Simulation summary

| Formula | Case | Functional | Remark | Initial-state O 1s binding energy relative to the average for oxygen in the defect-free film [eV] | O 1s binding energy shift in the initial-state approximation, relative to the same atom without the defect [eV] |
|---|---|---|---|---|---|
| amorphous In-Ga-Zn oxide (In:Ga:Zn = 5:1:6) | O atom (bonded to 1 In and 3 Zn; 3.50 Å from the defect) at an O vacancy (charge 0; the missing O was bonded to 1 In and 3 Zn; nearest metals In at 1.5 Å, Zn at 1.8 Å, Zn at 1.9 Å, Zn at 2.6 Å and Zn at 3.0 Å) | r2SCAN | not checked against measurements; a learned potential made the glass; with the core hole its sign may differ | -0.08 | 0.06 |
| amorphous In-Ga-Zn oxide (In:Ga:Zn = 4:1:1) | O atom (bonded to 2 In, 1 Ga and 1 Zn; 3.74 Å from the defect) at interstitial H (charge +1; as a hydroxyl; nearest metals In at 2.6 Å, Zn at 2.6 Å, In at 2.7 Å, In at 2.8 Å and Ga at 3.2 Å) | r2SCAN | not checked against measurements; a learned potential made the glass; without the cell's charged background, about 0.2 eV higher per unit of positive charge; with the core hole its sign may differ | 0.24 | 0.11 |
| amorphous In-Zn mixed oxide with a molar In-to-Zn ratio of 2:1 | O atom (bonded to 2 In and 2 Zn; 2.98 Å from the defect) at an O vacancy holding two H (charge 0; as two H on metals; the missing O was bonded to 2 In and 2 Zn; nearest metals In at 2.1 Å, Zn at 2.2 Å, Zn at 2.3 Å, In at 2.3 Å and Zn at 3.3 Å) | r2SCAN | not checked against measurements; a learned potential made the glass; with the core hole its sign may differ | 0.06 | 0.09 |
| amorphous InGaZnO4 | O atom (bonded to 1 In, 1 Ga and 1 Zn; 3.83 Å from the defect) at interstitial H (charge -1; as H on metal; nearest metals Ga at 1.6 Å, Zn at 1.8 Å, Zn at 2.9 Å, Ga at 3.1 Å and Zn at 3.5 Å) | r2SCAN | not checked against measurements; a learned potential made the glass; usually not the lowest form at this charge; includes a lasting rearrangement of the glass; without the cell's charged background, about 0.2 eV higher per unit of positive charge; with the core hole its sign may differ | -0.24 | 0.00 |
| non-crystalline In–Ga–Zn oxide with [In]:[Ga]:[Zn] = 2:1:1 | O atom (bonded to 1 In, 1 Ga and 1 Zn; 3.22 Å from the defect) at an O vacancy holding one H (charge +1; as H on metal; the missing O was bonded to 2 In and 2 Zn; nearest metals Zn at 1.8 Å, Zn at 2.0 Å, In at 2.3 Å, In at 2.6 Å and Ga at 3.4 Å) | r2SCAN | not checked against measurements; a learned potential made the glass; without the cell's charged background, about 0.2 eV higher per unit of positive charge; with the core hole its sign may differ | -0.09 | -0.03 |
| non-crystalline In–Ga–Zn oxide with [In]:[Ga]:[Zn] = 2:1:2 | O atom (bonded to 1 Ga and 2 Zn; 2.16 Å from the defect) at interstitial H (charge -1; as a hydroxyl; nearest metals Ga at 2.5 Å, Ga at 2.6 Å, Zn at 2.7 Å, Zn at 2.7 Å and Zn at 3.0 Å) | r2SCAN | not checked against measurements; a learned potential made the glass; it may ionize in a larger cell; metals trap two of the electrons, and in HSE06 such forms are almost never as stable as charge +1; includes a lasting rearrangement of the glass; without the cell's charged background, about 0.2 eV higher per unit of positive charge; with the core hole its sign may differ | 0.06 | 0.21 |
| amorphous In-Zn mixed oxide with a molar In-to-Zn ratio of 1:3 | O atom (bonded to 1 In and 3 Zn; 2.99 Å from the defect) at interstitial H (charge +1; as a hydroxyl; nearest metals Zn at 2.4 Å, Zn at 2.5 Å, Zn at 2.6 Å, In at 2.7 Å and Zn at 2.8 Å) | r2SCAN | not checked against measurements; a learned potential made the glass; includes a lasting rearrangement of the glass; without the cell's charged background, about 0.2 eV higher per unit of positive charge; with the core hole its sign may differ | -0.02 | 0.16 |
| amorphous In-Ga-Zn oxide (In:Ga:Zn = 1:3:2) | O atom (bonded to 1 In, 2 Ga and 1 Zn; to 1 In, 1 Ga and 1 Zn without the defect; 2.57 Å from the defect) at interstitial H (charge -1; as H on metal; nearest metals Zn at 1.7 Å, In at 1.8 Å, Ga at 2.8 Å, In at 3.2 Å and Zn at 3.2 Å) | r2SCAN | not checked against measurements; a learned potential made the glass; the structure isn't a minimum in HSE06; usually not the lowest form at this charge; without the cell's charged background, about 0.2 eV higher per unit of positive charge; with the core hole its sign may differ | -0.12 | -0.06 |
| non-crystalline In–Ga–Zn oxide with [In]:[Ga]:[Zn] = 2:2:1 | O atom (of a hydroxyl; neighbours Ga at 1.97 Å (which has 5 O), Zn at 2.08 Å (4 O), In at 2.32 Å (3 O); H at 0.987 Å; 0.99 Å from the defect) at interstitial H (charge -1; as a hydroxyl; nearest metals Ga at 2.4 Å, Zn at 2.4 Å, Ga at 2.6 Å, In at 2.8 Å and Zn at 2.9 Å) | r2SCAN | not checked against measurements; a learned potential made the glass; it may ionize in a larger cell; metals trap two of the electrons, and in HSE06 such forms are almost never as stable as charge +1; without the cell's charged background, about 0.2 eV higher per unit of positive charge; with the core hole its sign may differ | 1.19 | 1.30 |
| amorphous In-Ga oxide (In:Ga = 1:2) | O atom (bonded to 1 In and 2 Ga; 2.54 Å from the defect) at an O vacancy holding one H (charge -1; as H on metal; the missing O was bonded to 1 In and 3 Ga; nearest metals In at 2.0 Å, Ga at 2.1 Å, Ga at 2.2 Å, Ga at 2.4 Å and Ga at 3.2 Å) | r2SCAN | not checked against measurements; a learned potential made the glass; metals trap two of the electrons, and in HSE06 such forms are almost never as stable as charge +1; without the cell's charged background, about 0.2 eV higher per unit of positive charge; with the core hole its sign may differ | 0.07 | -0.40 |
| non-crystalline In–Ga–Zn oxide with [In]:[Ga]:[Zn] = 1:3:6 | O atom (bonded to 3 Zn; 2.68 Å from the defect) at an O vacancy (charge +2; the missing O was bonded to 1 Ga and 3 Zn; nearest metals Zn at 2.2 Å, Ga at 2.5 Å, Zn at 2.6 Å, Zn at 2.7 Å and Zn at 3.4 Å) | r2SCAN | not checked against measurements; a learned potential made the glass; without the cell's charged background, about 0.2 eV higher per unit of positive charge; with the core hole its sign may differ | -0.30 | 0.02 |
| non-crystalline In–Ga–Zn oxide with [In]:[Ga]:[Zn] = 3:1:2 | O atom (bonded to 1 Ga and 2 Zn; 3.75 Å from the defect) at interstitial H (charge -1; as a hydroxyl; nearest metals Zn at 2.3 Å, In at 2.4 Å, In at 2.7 Å, In at 2.8 Å and In at 3.0 Å) | r2SCAN | not checked against measurements; a learned potential made the glass; metals trap two of the electrons, and in HSE06 such forms are almost never as stable as charge +1; includes a lasting rearrangement of the glass; without the cell's charged background, about 0.2 eV higher per unit of positive charge; with the core hole its sign may differ | 0.10 | -0.25 |
| amorphous In-Ga-Zn oxide (In:Ga:Zn = 3:1:1) | O atom (bonded to 1 In, 1 Ga and 2 Zn; 2.99 Å from the defect) at an O vacancy holding two H (charge 0; as two H on metals; the missing O was bonded to 3 In; nearest metals In at 2.0 Å, In at 2.2 Å, In at 2.5 Å, Zn at 2.6 Å and In at 3.6 Å) | r2SCAN | not checked against measurements; a learned potential made the glass; with the core hole its sign may differ | -0.20 | 0.02 |
| non-crystalline In–Ga–Zn oxide with [In]:[Ga]:[Zn] = 10:1:1 | O atom (bonded to 2 In and 2 Zn; 2.37 Å from the defect) at an O vacancy holding one H (charge -1; as H on metal; the missing O was bonded to 4 In; nearest metals In at 2.2 Å, In at 2.4 Å, In at 2.5 Å, In at 2.6 Å and In at 2.6 Å) | r2SCAN | not checked against measurements; a learned potential made the glass; it may ionize in a larger cell; metals trap two of the electrons, and in HSE06 such forms are almost never as stable as charge +1; without the cell's charged background, about 0.2 eV higher per unit of positive charge; with the core hole its sign may differ | 0.46 | 0.28 |
| amorphous In-Ga-Zn oxide (In:Ga:Zn = 3:2:1) | O atom (bonded to 1 In and 2 Ga; 3.27 Å from the defect) at an O vacancy holding one H (charge -1; as H on metal; the missing O was bonded to 2 In, 1 Ga and 1 Zn; nearest metals Ga at 2.1 Å, In at 2.1 Å, Zn at 2.4 Å, In at 2.5 Å and In at 3.6 Å) | r2SCAN | not checked against measurements; a learned potential made the glass; metals trap two of the electrons, and in HSE06 such forms are almost never as stable as charge +1; includes a lasting rearrangement of the glass; without the cell's charged background, about 0.2 eV higher per unit of positive charge; with the core hole its sign may differ | -0.11 | -0.17 |
| amorphous In-Ga-Zn oxide (In:Ga:Zn = 1:1:4) | O atom (bonded to 1 In, 1 Ga and 1 Zn; 3.04 Å from the defect) at an O vacancy (charge +2; the missing O was bonded to 1 In, 1 Ga and 1 Zn; nearest metals In at 2.2 Å, Zn at 2.3 Å, Ga at 2.8 Å, Zn at 3.1 Å and Zn at 3.4 Å) | r2SCAN | not checked against measurements; a learned potential made the glass; without the cell's charged background, about 0.2 eV higher per unit of positive charge; with the core hole its sign may differ | 0.20 | 0.12 |